Calculated properties

compound  space group  system  functional  result
Mn2Co8AlIn5  P2/m  -  HISS  N(E) within ~0.4 eV of EF 0.271 states/eV per atom; spin polarisation in the vicinity of the Fermi level -32.25 %; highest spin moment of any atom 4.180 Bohr magnetons
tetragonal Ru2IrSi3  P4/mmm, tetragonal  neutral v_Ru center, simulation box of 24 atoms  BEEF-vdW  N(E) within ~0.4 eV of EF 0.425 states/eV per atom
orthorhombic Mo2C  -  Si_C center, doped with 25% silicon  BEEF-vdW  N(E) within ~0.4 eV of EF 0.653 states/eV per atom
Au5GaSn4  P1  -  v2-sregTM  N(E) within ~0.4 eV of EF 0.402 states/eV per atom
cubic CrIr3  Pm-3m, cubic  Pt_Ir center, sublattice concentration 1/24  GGA-PBEsol  N(E) within ~0.4 eV of EF 0.755 states/eV per atom; spin polarisation in the vicinity of the Fermi level 37.59 %; net spin magnetization integrated over the cell 10.14 Bohr magnetons; highest spin moment of any atom 1.743 Bohr magnetons
La4Ag6CuNi  Fmm2  -  OFR2  N(E) within ~0.4 eV of EF 0.728 states/eV per atom
Cu3AsS4  I-42m  Se substituting for As, 1 in 4  N12  N(E) within ~0.4 eV of EF 0.331 states/eV per atom
hexagonal Fe6BGe2  P-62m, hexagonal  Pb_Ge center, sublattice concentration 1/6  r2SCAN+rVV10  N(E) within ~0.4 eV of EF 0.471 states/eV per atom; spin polarisation in the vicinity of the Fermi level -60.04 %; net spin magnetization integrated over the cell 41.74 Bohr magnetons; highest spin moment of any atom 2.599 Bohr magnetons